{"compound": "scotlandite (O3PbS)", "system": "(010) slab, 8.0 Å thick film", "method": "r2SCAN meta-GGA", "mean nearest-neighbour distance [Å]": 1.728, "slab thickness between the outermost nuclei [Å]": 7.581, "shortest interatomic contact [Å]": 1.507}
{"compound": "HfWC", "space_group": "P3m1", "system": "(11-20) surface, 6.2 Å film", "method": "DFT (PBEsol)", "mean nearest-neighbour distance [Å]": 2.088, "slab thickness between the outermost nuclei [Å]": 4.720, "shortest interatomic contact [Å]": 1.991}
{"compound": "scandium indium nitride (Sc2InN3)", "space_group": "P-3m1", "system": "(10-10) slab, 8.4 Å thick film", "method": "DFT (PBEsol)", "mean nearest-neighbour distance [Å]": 2.083, "slab thickness between the outermost nuclei [Å]": 7.255, "shortest interatomic contact [Å]": 1.992}
{"compound": "Li", "system": "(11-20) film, about 8 Å thick, with Y for the outermost Li", "method": "DFT (PBEsol)", "mean nearest-neighbour distance [Å]": 3.039, "thickness excluding van der Waals radii [Å]": 7.007, "minimum distance d_min from a substitution site to any atom in the rest of the slab [Å]": 3.217}
{"compound": "Ge6SiC", "space_group": "P3m1", "system": "(11-20) surface, 5.8 Å film", "method": "DFT (PBE)", "mean nearest-neighbour distance [Å]": 2.252, "slab thickness between the outermost nuclei [Å]": 4.964, "shortest interatomic contact [Å]": 1.497}
{"compound": "CdI2-type Br2Fe", "system": "ultrathin sheet, number of layers: 3", "method": "rev-vdW-DF2", "mean nearest-neighbour distance [Å]": 2.602, "thickness excluding van der Waals radii [Å]": 15.49, "mean interlayer spacing ⟨d⟩ [Å]": 6.237}
{"compound": "hafnium zirconium selenide (HfZr2Se6)", "space_group": "R-3", "system": "ultrathin sheet, number of layers: 4", "method": "r2SCAN+D3(BJ)", "mean nearest-neighbour distance [Å]": 2.673, "thickness excluding van der Waals radii [Å]": 21.71, "mean interlayer spacing ⟨d⟩ [Å]": 6.193}
{"compound": "Mg2PCl", "space_group": "P3m1", "system": "(11-20) surface, 7.9 Å film", "method": "DFT (PBE)", "mean nearest-neighbour distance [Å]": 2.482, "slab thickness between the outermost nuclei [Å]": 6.980, "shortest interatomic contact [Å]": 2.448}
{"compound": "MoSeTe", "space_group": "P63mc", "system": "ultrathin sheet, number of layers: 2", "method": "PBE+D3(BJ)", "mean nearest-neighbour distance [Å]": 2.599, "thickness excluding van der Waals radii [Å]": 10.11, "mean interlayer spacing ⟨d⟩ [Å]": 6.615}
{"compound": "Y2C", "system": "(11-20) film, about 7 Å thick, with Lu for the outermost Y", "method": "DFT (PBE)", "mean nearest-neighbour distance [Å]": 2.271, "thickness excluding van der Waals radii [Å]": 5.214, "minimum distance d_min from a substitution site to any atom in the rest of the slab [Å]": 2.259}
{"compound": "(001) scheelite-type MoO4Sr surface", "space_group": "I41/a", "system": "12.2 Å thick film", "method": "DFT (PBE)", "mean nearest-neighbour distance [Å]": 1.915, "slab thickness between the outermost nuclei [Å]": 11.01, "shortest interatomic contact [Å]": 1.763}
{"compound": "(110) ordered Ge0.5Si0.5O2 surface", "space_group": "C2221", "system": "15.2 Å thick film", "method": "DFT (PBE)", "mean nearest-neighbour distance [Å]": 1.653, "slab thickness between the outermost nuclei [Å]": 14.10, "shortest interatomic contact [Å]": 1.610}
{"compound": "lead titanium tin oxide (Pb2TiSnO6)", "space_group": "Amm2", "system": "(010) slab, 12.0 Å thick film", "method": "DFT (PBE)", "mean nearest-neighbour distance [Å]": 2.034, "slab thickness between the outermost nuclei [Å]": 11.84, "shortest interatomic contact [Å]": 1.759}
{"compound": "anatase TiO2", "space_group": "I41/amd", "system": "(100) surface, 7.5 Å film", "method": "DFT (PBEsol)", "mean nearest-neighbour distance [Å]": 1.852, "slab thickness between the outermost nuclei [Å]": 5.909, "shortest interatomic contact [Å]": 1.789}
{"compound": "(110) chalcopyrite CuInSe2 surface", "space_group": "I-42d", "system": "6.2 Å thick film", "method": "DFT (PBE)", "mean nearest-neighbour distance [Å]": 2.436, "slab thickness between the outermost nuclei [Å]": 4.577, "shortest interatomic contact [Å]": 2.358}
{"compound": "cadmium chloride (CdCl2)", "space_group": "Pnnm", "system": "(001) slab, 7.8 Å thick film", "method": "r2SCAN meta-GGA", "mean nearest-neighbour distance [Å]": 2.523, "slab thickness between the outermost nuclei [Å]": 7.032, "shortest interatomic contact [Å]": 2.521}